First-principles data

compound & functional & interfacial energy [J m⁻²] \\
\hline
film of Tl on InAs(001) & r2SCAN & 0.561 \\
film of PdSi on SiGe(001) & r2SCAN & 1.07 \\